At the r2SCAN-D4//ωB97X-D3(BJ) level, gaseous AsCl2⁻ (singlet, anion of: arsenic dichloride) (remark: a ground state's spin is unsure) shows a relative electronic energy of the triplet (singlet = 0) of -0.04 eV.
At the r2SCAN-D4//ωB97X-D3(BJ) level, gaseous MoO2(NH2)⁻ (singlet, anion of: amidodioxomolybdenum) shows a relative electronic energy of the triplet (singlet = 0) of 0.18 eV.
According to r2SCAN-D4//ωB97X-D3(BJ), gaseous IrH2F2⁻ (singlet, anion of: difluorodihydridoiridium) has a relative electronic energy of the triplet (singlet = 0) of 0.24 eV.
According to r2SCAN-D4//ωB97X-D3(BJ), gaseous MoO(OMe)2 (name: dimethoxooxomolybdenum) (remark: a ground state's spin is unsure) has a relative electronic energy of the triplet (singlet = 0) of -0.09 eV.
At the PBE0-D3(BJ)//ωB97X-D3(BJ) level, gaseous Zr(NH2)(NMe2)2⁻ (singlet, anion of: amidobis(dimethylamido)zirconium) shows a relative electronic energy of the triplet (singlet = 0) of 0.40 eV.
At the r2SCAN-D4//ωB97X-D3(BJ) level, gaseous ZrCl2(OH)⁻ (singlet, anion of: dichloro(hydroxo)zirconium) shows a relative electronic energy of the triplet (singlet = 0) of 0.09 eV.
According to ωB97M-V//ωB97X-D3(BJ), gaseous LaCp (name: (cyclopentadienyl)lanthanum) (remark: a ground state's spin is unsure; spin-contaminated) has a relative electronic energy of the triplet (singlet = 0) of 0.10 eV.
According to ωB97M-V//ωB97X-D3(BJ), gaseous LaI2⁻ (singlet, anion of: lanthanum diiodide) has a relative electronic energy of the triplet (singlet = 0) of 0.36 eV.
According to ωB97M-V//ωB97X-D3(BJ), gaseous RhCl2(OH) (name: dichloro(hydroxo)rhodium) (remark: a ground state's spin is unsure) has a relative electronic energy of the triplet (singlet = 0) of 0.12 eV.
At the B2GP-PLYP-D3(BJ)//ωB97X-D3(BJ) level, gaseous Hf(MeCp)2Me⁻ (singlet, anion of: methylbis(methylcyclopentadienyl)hafnium) shows a relative electronic energy of the triplet (singlet = 0) of 0.37 eV.
At the ωB97M-V//ωB97X-D3(BJ) level, gaseous Co(PF3)2⁻ (singlet, anion of: bis(trifluorophosphine)cobalt) (remark: a ground state's spin is unsure; spin-contaminated) shows a relative electronic energy of the triplet (singlet = 0) of 0.16 eV.
According to PBE0-D3(BJ)//ωB97X-D3(BJ), gaseous P(NMe2) (name: (dimethylamido)phosphorus) has a relative electronic energy of the triplet (singlet = 0) of 0.05 eV.
According to B2GP-PLYP-D3(BJ)//ωB97X-D3(BJ), gaseous MoCl4I⁺ (singlet, cation of: tetrachloroiodomolybdenum) (remark: a ground state's spin is unsure) has a relative electronic energy of the triplet (singlet = 0) of 0.71 eV.
According to r2SCAN-D4//ωB97X-D3(BJ), gaseous TaCl3 (name: tantalum trichloride) (remark: a ground state's spin is unsure) has a relative electronic energy of the triplet (singlet = 0) of 0.03 eV.
According to ωB97M-V//ωB97X-D3(BJ), gaseous RuF(CO)2⁺ (singlet, cation of: dicarbonylfluororuthenium) (remark: a ground state's spin is unsure) has a relative electronic energy of the triplet (singlet = 0) of 0.05 eV.
According to ωB97M-V//ωB97X-D3(BJ), gaseous La(OH)2⁻ (singlet, anion of: dihydroxolanthanum) has a relative electronic energy of the triplet (singlet = 0) of 0.64 eV.